Calculated properties

1. Pd4CuH4 (I4/m): DFT-PBEsol shear elastic modulus 33 GPa, modulus of elasticity in tension 94 GPa
2. MgCuSn (F-43m): r²SCAN+rVV10 ΔE_f -0.2 eV atom⁻¹
3. ThSi2 (I41/amd): r²SCAN, for the best-conducting or the mean polarisation energy ħω_pl of the lowest plasma resonance (highest-conductivity or mean polarisation) 15.59 eV
4. tetragonal CdGe₃In₆Mg₂P₁₂ (I-42m): DFT-r2SCAN shear elastic modulus 35 GPa, modulus of elasticity in tension 91 GPa
5. (530)-oriented monoclinic Sc-Zr-Au compound Sc₄ZrAu₅ surface (C2/m): DFT-r2SCAN surface energy γ 1.4 J/m^2
6. orthorhombic barium cuprate (Cmcm): r²SCAN+U mean atomic volume 16 Å^3/atom
7. orthorhombic Sr₂Mg₂Ge₃ (strontium magnesium germanide) (Cmcm): DFT-r2SCAN theoretical density 4.31 g/cm³, energy above the convex hull of competing phases 33 meV per atom, atomisation energy per atom 3.22 eV atom⁻¹, density of states at the Fermi level 0.22 per eV per atom
8. trigonal Ti₃Ta₂N₄ (titanium tantalum nitride) (P-3m1): DFT-r2SCAN bulk elastic modulus 295 GPa
9. triclinic ZnTaNbO₆ (zinc tantalum niobium oxide) (P1): DFT-HSE06 ΔE_f -2.5 eV atom⁻¹
10. rhombohedral AlGeTe (R-3m): DFT-HSE06 theoretical minimum direct band gap 1.26 eV, theoretical E_g^SOC 1.19 eV
11. monoclinic Cs₂BiVO₆ (cesium bismuth vanadium oxide) (P2₁/m): DFT-HSE06 theoretical minimum direct band gap 2.73 eV
12. (110)-oriented orthorhombic BiLaO₂Te surface (Cmcm): DFT-r2SCAN ionisation energy 4.8 eV
13. orthorhombic Al₂MgP₄Si (Pmc2₁): DFT-r2SCAN energy above the convex hull of competing phases 8 meV per atom
14. Ni3As (I-4): DFT-r2SCAN magnetic moment per atom 0.0 Bohr magnetons per atom
15. orthorhombic AsCdGaS (Pmn2₁), wavelength: 530, thickness: 600, diameter: 10, bias: 0.5, gap: HSE06, bands: semilocal: HSE06, with r²SCAN's spin-orbit correction theoretical energy gap of the photodiode's absorbing layer 1.53 eV
16. tetragonal LiRhO₂ (lithium rhodium oxide) (I4₁/amd): DFT-r2SCAN magnetic moment per atom 0.0 Bohr magnetons per atom
17. rhombohedral Ge₂N₄Sn (R-3m), wavelength: 355, thickness: 2000, diameter: 50, bias: 3, gap: HSE06, bands: semilocal, electron mobility: 294: AMSET (on r²SCAN's bands) (remark: with an input set by hand) hole mobility in the photodiode 44.1 cm² V⁻¹ s⁻¹
18. rhombohedral Sc₃Se₄ (scandium selenide) (R-3m): DFT-r2SCAN bulk elastic modulus 32 GPa
19. cubic AgTe₃ (silver telluride) (Im-3m): r²SCAN+rVV10 bulk elastic modulus 60 GPa
20. rhombohedral GeSi₃ (R3m): r²SCAN+rVV10 magnetic moment per atom 0.0 Bohr magnetons per atom
21. tetragonal Cd₄S₃Se (I-42m): G0W0@r²SCAN G0W0 electron lifetime at 15 eV above the CBM 0.68 fs
22. rhombohedral P₂S₃Se₃Sn (R3): G0W0@r²SCAN onset of fast impact ionization (II) by conduction electrons in one-shot GW 4.9 eV, theoretical G₀W₀ bandgap E_g entering the impact ionisation rates 1.72 eV, onset energy of fast impact ionization for holes (G0W0) 3.4 eV, G0W0 electron lifetime at 15 eV above the CBM 0.63 fs
23. orthorhombic Mg₈TiSn₇N₁₆ (magnesium titanium tin nitride) (Pmc2₁): DFT-r2SCAN magnetic moment per atom 0.0 Bohr magnetons per atom
24. trigonal Sr₃Y₂O₆ (strontium yttrium oxide) (P-3m1): r²SCAN+rVV10 theoretical density 5.27 g/cm³, atomisation energy per atom 6.30 eV atom⁻¹